clean Mo(110), reaction MoO2(acac)2 → C10H13MoO6* + H* (by C-H scission; MoO2(acac)2 = bis(acetylacetonato)dioxomolybdenum) at a full inhibitor layer of acetic acid (bound by AcOH → C2H3O* + O* + ½ H2; 3.9 per nm²), less one molecule per cell,, 1.54 nm² cell, gas at 10 Pa | transition-state theory on optB88-vdW//r²SCAN+rVV10 (remark: not checked against measurements; with estimated vibrations) | Arrhenius E_a of the reaction from the adsorbed state at 250 °C: 1.06 eV | common logarithm of the forward reaction rate coefficient (per second, from the adsorbed state) at 250 °C: 2.8 | log10 of the reactive sticking coefficient at 250 °C: 0.0
Hf0.25Zr0.75O2 in the polar orthorhombic Pca2_1 phase, stress-free, one quasi-random Zr24Hf8O64 cell | PBEsol | mean static dielectric constant at fixed strain: 25.3 | static k value along the long a-axis at fixed strain: 22.0 | low-frequency dielectric constant along [010], clamped cell: 27.9 | ε_cc(0) at fixed strain, c being the polar axis: 26.0